Task: estimate the PET-MAD-S 1.6+D3(BJ) (machine-learned potential) result for NaAgTe [Cmme].
Answer: G_H 7.27 GPa, polycrystalline Young's modulus (Hill) 19.34 GPa, Poisson's ratio (Hill) 0.331, polycrystalline longitudinal elastic wave velocity v_l 2.459 km/s, polycrystalline transverse sound velocity 1.237 km/s and Debye temperature from elastic constants 132.8 K

Q: What does PET-OMAD-S (machine-learned potential) give for Mg₂YZn₄ [I4/mmm]?
A: The G_H is 31.49 GPa, the polycrystalline Young's modulus (Hill) is 80.68 GPa, the elastic modulus C11 is 137.4 GPa, the elastic modulus C12 is 28.96 GPa, the elastic modulus C13 is 33.09 GPa and the elastic modulus C33 is 94.14 GPa.

Q: What does MACE-MPA-0 (machine-learned potential) give for Mg2Ge2AsP3 [C2]?
A: The G_H is 22.93 GPa, the polycrystalline Young's modulus (Hill) is 61.89 GPa, the largest normal-mode wavenumber at the simulation cell's Brillouin-zone center is 345.3 1/cm, the formation energy referenced to the I4̄2d phases of MgGeP₂ and MgGeAs₂ is -0.092 meV atom⁻¹, the Poisson's ratio (Hill) is 0.349 and the polycrystalline longitudinal elastic wave velocity v_l is 5.511 km/s.

Task: estimate the PET-OMat-S (machine-learned potential) result for In₃GaAlN₅ [R3m].
Answer: G_H 66.72 GPa, polycrystalline Young's modulus (Hill) 172.1 GPa, elastic modulus C11 234.7 GPa, elastic modulus C12 85.66 GPa, elastic modulus C13 73.21 GPa and elastic modulus C33 295.1 GPa

Task: estimate the Stillinger-Weber (force field) result for Hg₄SSeTe₂ [P4̄2m].
Answer: G_H 16.55 GPa, polycrystalline Young's modulus (Hill) 44.64 GPa, elastic modulus C11 65.03 GPa, elastic modulus C12 39.29 GPa, elastic modulus C13 41.47 GPa and elastic modulus C33 66.59 GPa

Q: What does PET-MAD-S 1.6 (machine-learned potential) give for YSc6AlN8 [Cmmm]?
A: The G_H is 153.3 GPa, the polycrystalline Young's modulus (Hill) is 363.7 GPa, the Poisson's ratio (Hill) is 0.186, the polycrystalline longitudinal elastic wave velocity v_l is 9.343 km/s, the polycrystalline transverse sound velocity is 5.801 km/s and the Debye temperature from elastic constants is 847.5 K.

Task: estimate the DFT (PBEsol) result for MgZnK₂F₆ [Fm3̄m].
Answer: G_H 40.45 GPa, polycrystalline Young's modulus (Hill) 103.0 GPa, elastic modulus C11 133.2 GPa, elastic modulus C12 46.84 GPa and elastic modulus C44 38.75 GPa

Q: What does PET-OMat-S (machine-learned potential) give for Zn₂CdC₃N₆ [C2/m]?
A: The G_H is 28.58 GPa, the polycrystalline Young's modulus (Hill) is 77.94 GPa, the largest normal-mode wavenumber at the simulation cell's Brillouin-zone center is 2042 1/cm, the formation energy referenced to the R3̄m phases of CdCN₂ and ZnCN₂ is 8.149 meV atom⁻¹, the Poisson's ratio (Hill) is 0.363 and the polycrystalline longitudinal elastic wave velocity v_l is 5.612 km/s.

Q: What does PET-MAD-S 1.6 (machine-learned potential) give for La₂AlSi₂ [Immm]?
A: The G_H is 41.86 GPa, the polycrystalline Young's modulus (Hill) is 103.2 GPa, the Poisson's ratio (Hill) is 0.232, the polycrystalline longitudinal elastic wave velocity v_l is 4.831 km/s, the polycrystalline transverse sound velocity is 2.853 km/s and the Debye temperature from elastic constants is 329.4 K.

Q: What does PET-OMat-S (machine-learned potential) give for YAgGe₂S₄ [P2/m]?
A: The G_H is 30.07 GPa, the polycrystalline Young's modulus (Hill) is 78.45 GPa, the Poisson's ratio (Hill) is 0.304, the polycrystalline longitudinal elastic wave velocity v_l is 4.795 km/s, the polycrystalline transverse sound velocity is 2.542 km/s and the Debye temperature from elastic constants is 306.7 K.

Q: What does PET-OMAD-S (machine-learned potential) give for K2ScRuO6 [Fm-3m]?
A: The G_H is 80.17 GPa, the polycrystalline Young's modulus (Hill) is 201.6 GPa, the elastic modulus C11 is 288.0 GPa, the elastic modulus C12 is 63.43 GPa, the elastic modulus C44 is 63.82 GPa and the Poisson's ratio (Hill) is 0.257.

Q: What does MACE-MPA-0 (machine-learned potential) give for ZrPtPd₂ [P4/mmm]?
A: The G_H is 92.35 GPa, the polycrystalline Young's modulus (Hill) is 241.4 GPa, the elastic modulus C11 is 327.1 GPa, the elastic modulus C12 is 157.3 GPa, the elastic modulus C13 is 155.9 GPa and the elastic modulus C33 is 287.5 GPa.